Calculated properties

Task: estimate the PBE0-D3(BJ)//ωB97X-D3(BJ) result for vapor-phase Fe(C2H4)(CO)3 splitting into neutral Fe(C2H4)(CO)2 and CO fragments (remark: not checked against measurements; a ground state's spin is unsure).
Answer: BDE(0 K) 1.18 eV

Q: What does B2GP-PLYP-D3(BJ)//ωB97X-D3(BJ) give for gas-phase InHBr2 fragmenting into InHBr and atomic bromine (remark: not checked against measurements)?
A: The BDE(0 K) is 3.38 eV.

Task: estimate the ωB97M-V//ωB97X-D3(BJ) result for the gas-phase dissociation BCl2(OSiMe3) → BCl2 + OSiMe3 (remark: not checked against measurements).
Answer: BDE(0 K) 6.57 eV

Q: What does r2SCAN-D4//ωB97X-D3(BJ) give for the gas-phase dissociation AlMeBr2 → AlMeBr + Br (remark: not checked against measurements)?
A: The BDE(0 K) is 4.32 eV.

Q: What does ωB97M-V//ωB97X-D3(BJ) give for vapor-phase BH3(CO) splitting into neutral BH3 and CO fragments (remark: not checked against measurements)?
A: The BDE(0 K) is 1.05 eV.

Q: What does B2GP-PLYP-D3(BJ)//ωB97X-D3(BJ) give for the gas-phase dissociation Al(allyl)Me2 → Al(allyl)Me + CH3 (remark: not checked against measurements)?
A: The BDE(0 K) is 3.36 eV.

Task: estimate the B2GP-PLYP-D3(BJ)//ωB97X-D3(BJ) result for the gas-phase dissociation PH2(OSiMe3) → PH(OSiMe3) + H (remark: not checked against measurements).
Answer: BDE(0 K) 3.15 eV

Task: estimate the B2GP-PLYP-D3(BJ)//ωB97X-D3(BJ) result for gas-phase SiHF3 fragmenting into SiHF2 and atomic fluorine (remark: not checked against measurements).
Answer: BDE(0 K) 6.94 eV

Task: estimate the PBE0-D3(BJ)//ωB97X-D3(BJ) result for vapor-phase Co(CO)(NO)(PH3) splitting into neutral Co(NO)(PH3) and CO fragments (remark: not checked against measurements).
Answer: BDE(0 K) 1.64 eV

Task: estimate the ωB97M-V//ωB97X-D3(BJ) result for the gas-phase dissociation SnMe2Br2 → SnMeBr2 + CH3 (remark: not checked against measurements).
Answer: BDE(0 K) 2.87 eV

Task: estimate the r2SCAN-D4//ωB97X-D3(BJ) result for the gas-phase dissociation AlH2(hmds) → AlH2 + hmds (hmds: bis(trimethylsilyl)amido) (remark: not checked against measurements).
Answer: BDE(0 K) 4.48 eV

Task: estimate the ωB97M-V//ωB97X-D3(BJ) result for gas-phase SiH2F2 fragmenting into SiH2F and atomic fluorine (remark: not checked against measurements).
Answer: BDE(0 K) 6.82 eV

Q: What does PBE0-D3(BJ)//ωB97X-D3(BJ) give for the gas-phase dissociation BHMeCl → BHCl + CH3 (remark: not checked against measurements)?
A: The BDE(0 K) is 4.41 eV.

Q: What does PBE0-D3(BJ)//ωB97X-D3(BJ) give for the gas-phase dissociation RhH(PF3)2 → RhH(PF3) + PF3 (remark: not checked against measurements)?
A: The BDE(0 K) is 1.59 eV.

Task: estimate the ωB97M-V//ωB97X-D3(BJ) result for vapor-phase FeBr(CO)4 splitting into neutral FeBr(CO)3 and CO fragments (remark: not checked against measurements; a ground state's spin is unsure).
Answer: BDE(0 K) 0.89 eV

Q: What does r2SCAN-D4//ωB97X-D3(BJ) give for the gas-phase dissociation ZnH(OtBu) → Zn(OtBu) + H (remark: not checked against measurements)?
A: The BDE(0 K) is 3.36 eV.

Task: estimate the PBE0-D3(BJ)//ωB97X-D3(BJ) result for the gas-phase dissociation ZrH3Cl → ZrH3 + Cl (remark: not checked against measurements).
Answer: BDE(0 K) 5.23 eV

Task: estimate the r2SCAN-D4//ωB97X-D3(BJ) result for the unimolecular gas-phase decomposition of Cu(PF3) to Cu + PF3 (remark: not checked against measurements).
Answer: BDE(0 K) 0.68 eV

Q: What does B2GP-PLYP-D3(BJ)//ωB97X-D3(BJ) give for vapor-phase RuF(CO)2 splitting into neutral RuF(CO) and CO fragments (remark: not checked against measurements)?
A: The BDE(0 K) is 2.45 eV.

Task: estimate the CCSD(T)//ωB97X-D3(BJ) result for the gas-phase dissociation ReO3Me → ReO3 + CH3 (remark: not checked against measurements).
Answer: BDE(0 K) 3.43 eV

Task: estimate the CCSD(T)//ωB97X-D3(BJ) result for the gas-phase dissociation Sn(NEtMe) → Sn + NEtMe (remark: not checked against measurements; an atom's spin-orbit lowering may be too small).
Answer: BDE(0 K) 2.56 eV

Q: What does ωB97M-V//ωB97X-D3(BJ) give for the gas-phase dissociation Zn(CH2SiMe3)Cl → Zn(CH2SiMe3) + Cl (remark: not checked against measurements)?
A: The BDE(0 K) is 4.69 eV.

Q: What does B2GP-PLYP-D3(BJ)//ωB97X-D3(BJ) give for the gas-phase dissociation 2-C5F8 → C2F5 + CF3CC (parent molecule: octafluoro-2-pentyne) (remark: not checked against measurements)?
A: The BDE(0 K) is 5.29 eV.

Q: What does CCSD(T)//ωB97X-D3(BJ) give for the gas-phase dissociation AlH3(OMe2) → AlH3 + Me2O (remark: not checked against measurements)?
A: The BDE(0 K) is 1.00 eV.

Q: What does ωB97M-V//ωB97X-D3(BJ) give for the gas-phase dissociation B(OEt)2 → B(OEt) + OEt (remark: not checked against measurements; a structure keeps a stray imaginary mode)?
A: The BDE(0 K) is 3.40 eV.

Q: What does B2GP-PLYP-D3(BJ)//ωB97X-D3(BJ) give for the gas-phase dissociation ZrCl3(OtBu) → ZrCl3 + OtBu (remark: not checked against measurements)?
A: The BDE(0 K) is 5.34 eV.

Q: What does r2SCAN-D4//ωB97X-D3(BJ) give for gas-phase CuCl(NH3) fragmenting into Cu(NH3) and atomic chlorine (remark: not checked against measurements)?
A: The BDE(0 K) is 5.01 eV.

Q: What does PBE0-D3(BJ)//ωB97X-D3(BJ) give for the gas-phase dissociation Ir(C2H4)(CO) → Ir(C2H4) + CO (remark: not checked against measurements)?
A: The BDE(0 K) is 2.53 eV.

Task: estimate the r2SCAN-D4//ωB97X-D3(BJ) result for gas-phase Ge2H6 fragmenting into GeH2(GeH3) and atomic hydrogen (remark: not checked against measurements).
Answer: BDE(0 K) 3.37 eV

Q: What does PBE0-D3(BJ)//ωB97X-D3(BJ) give for the gas-phase dissociation PMe2(NHMe) → PMe2 + NHMe (remark: not checked against measurements)?
A: The BDE(0 K) is 3.06 eV.

Q: What does PBE0-D3(BJ)//ωB97X-D3(BJ) give for the gas-phase dissociation RhCp(CO)(N2) → Rh(CO)(N2) + Cp (remark: not checked against measurements)?
A: The BDE(0 K) is 3.19 eV.

Task: estimate the PBE0-D3(BJ)//ωB97X-D3(BJ) result for gas-phase MoF2Cl3 fragmenting into MoF2Cl2 and atomic chlorine (remark: not checked against measurements).
Answer: BDE(0 K) 2.29 eV